DFT results

We ran optB86b-vdW on CoRu7 (space group Fm-3m) (on the lattice of CoNi7) and found that its magnetization M is 0.00 μB/atom.
We ran PBEsol on RuCo2NiAl2 (space group No. 156) and found that its magnetization M is 0.29 μB/atom.
When RbV4O9 (space group No. 40) is calculated with PBE+U, the magnetization M is 0.21 μB/atom.
When Mg4La2NdAg4 (space group Immm) is calculated with SOGGA, the magnetization M is 0.35 μB/atom.